Calculated properties

Crystal; Case; Method; Remark; Result
reaction IrCl(CO)3* → IrCl(CO)2* + CO* on Si-terminated IrSi(011) (axes b < a < c) precovered with 7.6 Cl per nm²; simulation cell of 1.57 nm² in the surface plane; harmonic transition-state theory on optB88-vdW//rev-vdW-DF2; "the same calculation in rev-vdW-DF2 missed its lab check on clean surfaces' barriers; the layer rearranges into a higher form than its reference, and a lower one may exist; may be too fast, as any rise to the separated fragments isn't counted"; log10 of the reactive sticking probability at 300 °C, assuming no blocking by the layer -6.0
surface reaction RhCl(CO)2_ads → Rh(CO)2_ads + Cl_ads on Rh(211) with 3.7 × 10¹⁴ cm⁻² of preadsorbed Si; simulation cell of 1.07 nm² in the surface plane; harmonic transition-state theory on r2SCAN+rVV10//rev-vdW-DF2; "the same calculation in rev-vdW-DF2 missed its lab check on clean surfaces' barriers; no saddle, as the path falls straight to the products; the slab's lower magnetic state isn't used; may be too fast, as any rise to the separated fragments isn't counted"; log10 of the reactive sticking probability at 300 °C 0.0